Simulation summary

## RbHoBr4 [C2/c, no. 15]
r2SCAN+rVV10 results
avg. Bader charge (Rb): 0.87 e
avg. Bader charge (Ho): 2.03 e
avg. Bader charge (Br): -0.72 e

## Sr3Al3Si2 [Cmcm, no. 63]
r²SCAN results
C44: 35.9 GPa
C55: 44.2 GPa
C66: 31.6 GPa

## Ca2OsH6 [Fm-3m, no. 225]
r²SCAN results
energy above hull (E_hull): 0.0 meV atom⁻¹
atomisation energy per atom: 3.63 eV/atom
density: 4.89 g/cm^3
ΔH_f (incl. SOC): -0.701 eV/atom

## MnAl2I6Br2 [C2/m, no. 12]
r2SCAN+U+rVV10 results
minimum aluminum–bromine bond distance d_min: 2.27 angstrom
minimum aluminum–iodine bond distance d_min: 2.56 angstrom
minimum manganese–iodine bond distance d_min: 2.90 angstrom

## TiTaAu4 [P4/mmm]
r²SCAN results
d ln M/d ln V: 1.34
bulk modulus: 162 GPa

## NiPt3Ge4 [Pm, no. 6]
r²SCAN results
Fermi-level DOS projected onto Ni 3d orbitals (per eV per Ni atom): 0.50
Fermi-level DOS projected onto Pt 5d orbitals (per eV per Pt atom): 0.20
Fermi-level DOS projected onto Ge 4s orbitals (per eV per Ge atom): 0.079
Fermi-level DOS projected onto Ge 4p orbitals (per eV per Ge atom): 0.19

## Th2N2Po [I4/mmm, no. 139]
r²SCAN results
effective hole mass parallel to the ab plane: 0.32 m_0
m_h* along c: 1.0 m_0

## Cs3RbTe2O8 [P-3m1, no. 164]
r²SCAN results
m_e*: 0.61 m_0